Simulation summary

Crystal & Space group & System & expt. & Theory & Remark & Total magnetic moment per atom [μB per atom] \\
\hline
Cr$_{3}$ReSi$_{4}$ & R3 & - & - & DFT-PBEsol & doubtful & 0.11 \\
spinel MnCr$_{2}$O$_{4}$ & - & - & saturation moment per atom 0.171 μB (spinel) & DFT-PBEsol & not the ground state & 1.57 \\
MnSe$_{2}$O$_{6}$ & P2$_{1}$/c & ε_[001] = +3%, uniaxial & - & LAK & - & 0.33 \\
BaSrFeBiO6 & F-43m & - & - & DFT-HSE06 & not the ground state & 0.31 \\
LiCo$_{4}$Au$_{2}$Cd & Pmmm & - & - & DFT-PBE & - & 0.82 \\
CoPt$_{2}$Ni & Pmmm & - & - & optB88-vdW & - & 0.80 \\
Fe$_{4}$CoO$_{5}$ & I4/mmm & applied [110]–[001] shear of +4.5% & - & AM05 & - & 1.90 \\
ErZn & Pm$\bar{3}$m & at the lattice parameters of LaZn & - & revPBE & - & 1.17 \\
MgCuO3 & R-3 & - & - & AM05 & - & 0.20 \\
Li4ScMn3O8 & C2/m & - & - & DFT-r2SCAN & - & 0.25 \\
FeNbO$_{3}$ & Cmcm & - & - & DFT-r2SCAN & - & 0.61 \\
Fe$_{3}$Mn$_{6}$GeSi$_{2}$ & P$\bar{3}$m1 & - & - & WC & - & 0.55 \\
CoZnTe$_{2}$ & P$\bar{4}$m2 & -1.5% biaxial strain parallel to (001) & - & BLYP & - & 0.00 \\
InVSi$_{2}$S$_{2}$ & P4mm & - & - & revTPSS & - & 0.13 \\
InNi$_{3}$ & Cmmm & at the lattice parameters of PdNi$_{3}$ & - & revTPSS & - & 0.13 \\
Re$_{4}$S$_{5}$Se$_{3}$ & P3m1 & at the lattice parameters of W$_{4}$S$_{5}$Se$_{3}$ & - & PBE+D3(BJ) & - & 0.06 \\